Calculated properties

Formula, Symmetry, Theory, Remark, Result
Ca4CoO6, R-3c, "Meep, on r2SCAN+U with the gap of HSE06", -, wire-grid extinction ratio at 248 nm 11.0 dB; wire-grid transmittance at 248 nm 56 %
aluminium telluride (Al2Te3), Cc, "full matrix elements in PBEsol, on HSE06's bands", -, hole mobility from full matrix elements 44 cm²/(V s)
TaNb2B2(1 0 1) surface, P4/mbm, DFT-r2SCAN, -, surface energy 3.50 J/m²
VMo2O6, P4_2/mnm, r2SCAN+U+rVV10, -, density 5.74 g/cm³; energy above competing phases 13 meV/atom; states at Fermi level 0.20 per eV per atom
KTl2MoF6(1 0 0) surface, Fm-3m, r2SCAN+U, perhaps lowered by a distortion, surface energy 0.48 J/m²
Sr5Ag2O8, I4/mmm, DFT-r2SCAN, -, bulk modulus 99 GPa
YCBr, C2/m, DFT-r2SCAN, -, width of the clear window above the lowest plasmon 0.10 eV; width of the hyperbolic range of photon energy 2.11 eV; chroma C* 16; lightness L* 63; redness a* 2; yellowness b* 16
CaLa2Se4, I-42d, G₀W₀@r2SCAN (with r2SCAN's spin-orbit coupling added), -, theoretical least direct gap by G0W0 with spin-orbit coupling 2.99 eV; theoretical excess of the least direct gap over the band gap by G0W0 with spin-orbit coupling 0.00 eV
Rb2SnAs2O6, R-3m, r2SCAN+rVV10, -, net magnetic moment 0.00 μB per atom
Ag2CuFeO4, P2/m, r2SCAN+U, -, shear modulus 40 GPa; Young's modulus 110 GPa
ZnAuGaSe3, Cm, r2SCAN+rVV10, -, volume 23.6 Å³ per atom
Ba2NiZn, R3m, r2SCAN+rVV10, -, volume 34.6 Å³ per atom